CaNdNiTaO₆ [Pc] by PBE0 (remark: 4f moments left out) → largest local moment 1.72 μB, magnetization 0.00 T, magnetic energy difference ΔE = E_other − EFM (lowest-energy other order) -5 meV per magnetic atom
NaNb3N4 [P63/mmc] by r²SCAN → largest local moment 0.28 μB, magnetization 0.00 T, magnitude of the spin polarisation of the Fermi-level density of states 0.00 %